Within ωB97M-V//ωB97X-D3(BJ), the vapor-phase oxidative addition (OA) step Ru(CH2CHCHCH2)(CO)2 + CH4 → RuH(CH2CHCHCH2)(CH3)(CO)2 (remark: this method missed its lab check on transition metals' reaction enthalpies; a species has a lower, rearranged form; the path may end in a higher isomer of the product) is found to have an enthalpy of reaction at 298 K of 30.5 kJ/mol, a Gibbs free energy of reaction at 100 °C and 1 bar of 86.4 kJ/mol, a Gibbs free energy of reaction at 200 °C and 1 bar of 101.4 kJ/mol, a Gibbs free energy of reaction at 300 °C and 1 bar of 116.3 kJ/mol and a Gibbs free energy of reaction at 400 °C and 1 bar of 130.8 kJ/mol. Within DD-r2SCAN, O on C's site next to interstitial H in 4H-SiC (P63mc) (on the quasi-cubic site of C, net spin 0 μB at charge +1 and 1 μB at charge 0, in a metastable form at charge +1) is found to have a generalized coordinate change ΔQ, charge states +1/0 of 1.31 amu^½ Å and a largest shift in atomic position between the relaxed +1 and 0 charge states of 0.27 Å. A Ga atom (bonded to 4 O; to 5 O without the defect; 3.20 Å from the defect) at interstitial H (charge -1; as a hydroxyl; nearest metals In at 2.6 Å, In at 2.6 Å, Ga at 2.7 Å, Ga at 2.8 Å and Ga at 3.0 Å) in a-InGaZnO (In:Ga:Zn = 1:2:1) was studied in HSE06 on r2SCAN geometries (remark: such values missed their lab check; a learned potential made the glass; metals trap two of the electrons, and in HSE06 such forms are almost never as stable as charge +1; includes a lasting rearrangement of the glass), where its C_Q(⁷¹Ga) equals 10.2 MHz. Within rev-vdW-DF2//r2SCAN+rVV10, the reaction Ca* + 2 F* + 2 Ga(NMe2)3(g) → Ca vacancy + Ca(NMe2)2(g) + 2 GaF(NMe2)2(g) at a top Ca atom (originally bonded to 7 F) on CaF2(111) (cell area 1.52 nm²) (remark: r2SCAN+rVV10 missed its lab check on which materials etch) is found to have an overall reaction energy per removed atom of 7.80 eV. A Cr atom (in C5CrO5; bonded to 5 C, and to O of the surface) of the adsorbed product of the step Cr(CO)6 → Cr(CO)5* + CO on α-cristobalite SiO2(101) with 4.9 single silanols per nm² (coverage 0.61 per nm²) was studied in r2SCAN on r2SCAN+rVV10 geometries (remark: the product may have lower forms), where its ground-state Bader charge of Cr equals 1.24 e, its Cr Bader charge (core-hole state, incl. hole charge) equals 1.06 e and its screening electrons gained by the adsorbate with the core hole (Bader count, which overstates charge transfer) equals 0.09. Within r2SCAN, an O atom (bonded to 2 In and 1 Ga; 3.54 Å from the defect) at interstitial H (charge +1; as a hydroxyl; nearest metals Zn at 2.4 Å, In at 2.5 Å, Zn at 2.7 Å, In at 2.7 Å and Ga at 3.0 Å) in a-InGaZnO (In:Ga:Zn = 2:1:3) (remark: such values missed their lab check; a learned potential made the glass; includes a lasting rearrangement of the glass) is found to have a ¹⁷O quadrupolar coupling constant C_Q of 5.31 MHz and an electric field gradient asymmetry parameter of 0.41. Cu(P(CH3)3)* → Cu* + P(CH3)3* on the Al/Cu-terminated θ-CuAl2(101) surface was studied in RPBE//rev-vdW-DF2 (remark: this method puts whole depositions too far uphill), where its reaction energy relative to isolated adsorbed species, without coadsorbate interactions equals 0.29 eV. The band of the symmetric C-H stretch of CH3 bonded to three Rh (one mode per cell) at the reacting site after the step InMe3 → InMe2* + Me* on bare Rh(111) (1.0 nm² cell) was studied in r2SCAN+rVV10 (remark: such values missed their lab check in r2SCAN+rVV10; the product may have lower forms), where its wave number (harmonic) equals 2757 cm-1, its 0→1 transition wavenumber (Morse oscillator estimate) equals 2609 cm-1 and its vibrational wavenumber in the harmonic approximation with hydrogen exchanged for deuterium equals 1976 cm-1. a zero-bias MIM junction of FE HfO2(001) (Pca2_1) with W(110) on both sides (8 cation planes thick, bcc W strained to fit the film, abrupt single-domain model, polarization counted from cubic fluorite, polarized from bottom to top, with one O moved from the film's outermost layer into the electrode at the top interface, one per 79 Å², neutral cell, planes counted from the interface that the polarization points away from) was studied in r2SCAN+rVV10 (remark: not checked against measurements), where its ΔE_band relative to E_F at cation plane no. 1 (defective − defect-free) equals -0.03 eV, its ΔE_band relative to E_F at cation plane no. 2 (defective − defect-free) equals -0.06 eV, its ΔE_band relative to E_F at cation plane no. 3 (defective − defect-free) equals -0.08 eV, its ΔE_band relative to E_F at cation plane no. 4 (defective − defect-free) equals -0.10 eV, its ΔE_band relative to E_F at cation plane no. 5 (defective − defect-free) equals -0.11 eV and its ΔE_band relative to E_F at cation plane no. 6 (defective − defect-free) equals -0.12 eV. Within r2SCAN, a C–La defect pair (C_{Al}–La_{Al}) in alpha-Al2O3 (No. 167) (charge 0, C1 symmetry, atom: the defect's C, with 3 O as neighbours) is found to have a highest single-atom vibrational wavenumber with all other atoms frozen of 1123 cm-1, a single-atom vibrational frequency along the axis of intermediate stiffness with all other atoms frozen of 933 cm-1 and an Einstein-oscillator wavenumber ν̃_E for one atom vibrating along its axis of smallest force constant in an otherwise rigid lattice of 713 cm-1. A Ga–Ti defect pair (Ga_{Zr}–Ti_{Zr}) in monoclinic ZrO2 (charge 0, spin 1/2, about C1 symmetry, nucleus: O with 1 Ga at 1.92 Å, 1 Ti at 2.02 Å and 1 Zr at 2.13 Å, 2.49 Å from the atom with the most spin) was studied in HSE06 (remark: a lower, rearranged state exists), where its isotropic hyperfine parameter a for ¹⁷O equals -14.8 MHz, its ¹⁷O anisotropic HFCC A_aniso (A∥ = A_iso + 2A_aniso) equals -10.0 MHz, its quadrupolar coupling constant χ of oxygen-17 equals 4.07 MHz, its asymmetry parameter η equals 0.48, its spin density integrated over the atom's Voronoi cell equals 0.058 electrons and its N_s↑ − N_s↓ in the atom's PAW sphere equals 0.002 electrons. An S atom (bonded to 2 H, and to Cu of the surface) of intact adsorbed H2S on bare Cu(100) (coverage 0.99 per nm²) was studied in RPBE ΔSCF on r2SCAN+rVV10 geometries (remark: not checked against measurements), where its XPS chemical shift of S 2p3/2 vs. S bonded to 2 H in H2S(g) (adsorbate-free surface work function added) equals -1.74 eV. Within PBE0-D3(BJ)/SMD//B3LYP-D4 with no outer waters, the aqueous conversion of [TaO(C2H4NO2)(OH)4]²⁻ (distorted octahedral, singlet, ligand bound by 1 amine N) to [TaO2(C2H4NO2)(OH)2]²⁻ (octahedral, singlet, ligand bound by 1 amine N and 1 carboxyl O) (balanced by liquid water; ligand, in any protonation state: glycinate) (remark: not checked against measurements) is found to have a ΔG° at 25 °C of 2.6 kJ/mol. Within PBEsol, Bi replacing In (Bi_{In}) in bixbyite In2O3 (No. 206) (+2 charge state, on the C2 indium site) is found to have a Bi–O interatomic distance (2 closest O neighbours) of 2.11 Å, a Bi–O stretching force constant for the 2 nearest O neighbors of 9.5 eV/Å², an interatomic distance r(Bi–O) to the 3rd through 4th closest O atoms of 2.15 Å, a spring constant for stretching between bismuth and the 3rd to 4th closest oxygen atoms of 7.6 eV/Å², a distance from Bi to each of its 5th through 6th closest O neighbors of 2.18 Å and a k_stretch(Bi–O) for the 5th–6th nearest O of 6.3 eV/Å². Within rev-vdW-DF2, SiH2I2 adsorbed on the CH2CHCH2-precovered (3.4 nm⁻²), Co/Si-terminated CoSi(100) surface (A = 1.17 nm²) (remark: this method missed its lab check on clean surfaces; the layer rearranges into a higher form than its reference, and a lower one may exist; it may split as it lands; an adsorbate has partly split; an adsorbed state may be short-lived) is found to have a change in E_ads with respect to the pristine surface (positive = less strongly bound) of 1.00 eV. a bilayer of BiTeBr (Br-Bi-Te from the bottom) on BiTeBr (Te-Bi-Br from the bottom) midway between AbC AbC and AbC BcA stacking (stacking listed bottom to top, anions in uppercase) was studied in HSE06-D3(BJ) on r2SCAN+rVV10 geometries (remark: not checked against measurements; sensitive to the layer spacing, which this method didn't relax), where its ΔE relative to AbC AbC stacking equals 28.00 meV per unit cell. Within PBEsol on r2SCAN geometries, the osmium vacancy at the (0001) I2 stacking fault in Os (No. 194) (remark: not checked against measurements; the reference site may not be converged) is found to have a segregation energy at the site closest to the fault plane (negative = bound) of -0.301 eV. the aqueous cleavage of the Si-N bond of Si(OPO(OH)2)(OH)2-NHSiH3 (a cluster model of nitride in phosphoric acid) by OH⁻ with N(CH3)4⁺ (3 additional explicit water molecules, 1 M preassociated etchant, associative pathway) was studied in LC-ωPBE-D3(BJ)/SMD//B3LYP-D4 (remark: this method missed its lab check; ωB97M-V's Si-N barriers are far below those from measured etch rates), where its effective activation Gibbs energy at 25 °C (maximum rise above the lowest preceding minimum, reactants included) equals 59.7 kJ/mol and its log10 of the Eyring rate constant per bond (s⁻¹) at 25 °C and 1 M preassociated etchant equals 2.3. the Al(C2H5)3 + CH3SH → Al(C2H5)2(CH3S) + C2H6 TS (protolysis, gas phase) (via the spin-singlet route) was studied in ωB97X-D3(BJ), where its imag. freq. (abs. value) equals 1103 cm-1, its length of the additional Al-H bond between the two reactants equals 1.83 Å, its Mayer bond index of the additional Al–H bond joining the two reactants equals 0.14 and its sum of Hirshfeld charges on the atoms of the first reactant equals -0.07 e. a Si vacancy near the interface of Al2O3 on Si(001) (4.6 Å into the Si from interface 1, the upper (001) face of Si against Al2O3, at a site bonded to 4 Si) was studied in TASK (remark: one site in one model; the defect moves or rebonds away from this site; a nearby site is lower; a lower state of another sort isn't counted; includes a wider rearrangement of the stack; not converged with the cell's size; the same calculation in HSE06 missed its lab check), where its (0/-2) charge transition level above the Si VBM equals 0.78 eV. Within HSE06 on r2SCAN+rVV10 geometries, zb-ZnO:Mn with Mn on 33.3% of cation sites (zero external stress, random alloy modelled by one Zn32Mn16O48 SQS) (remark: not checked against measurements; an electronic state is unsure; a structure has almost no gap, so the k-mesh may be too coarse) is found to have a relative energy with respect to the wurtzite phase of 24.0 meV per formula unit. A Ga atom (bonded to 4 O; to 5 O without the defect; 2.08 Å from the defect) at an O vacancy (charge +2; the missing O was bonded to 4 Ga; nearest metals Ga at 2.1 Å, Ga at 2.1 Å, Ga at 2.3 Å, Ga at 2.4 Å and Ga at 3.1 Å) in non-crystalline Ga2O3 was studied in LAK on r2SCAN geometries (remark: such values missed their lab check; a learned potential made the glass), where its C_Q(⁷¹Ga) equals -18.6 MHz. the reaction Ru(cyclo[CCHCHCHCH])* → Ru* + cyclo[CCHCHCHCH]* on Ru/Si-terminated CsCl-type RuSi(110) precovered with 14.4 Si per nm² (0.97 nm² cell) was studied in RPBE//rev-vdW-DF2 (remark: this method puts whole depositions too far uphill; the surface itself rearranges; the layer rearranges into a higher form than its reference, and a lower one may exist; an adsorbed state may be short-lived), where its reaction energy relative to isolated adsorbed species, without coadsorbate interactions equals 0.32 eV. a near-interface Ga vacancy, SiO2 on the polar faces of Al0.25Ga0.75N (distance into Al0.25Ga0.75N from interface 1 of 3.2 Å, interface 1 being the metal-polar (0001) face of Al0.25Ga0.75N against SiO2, neighbours 4 N) was studied in HISS (remark: one site in one model; not converged with the cell's size; the same calculation in HSE06 missed its lab check), where its effective correlation energy U for defect charge q = -2 equals 1.00 eV.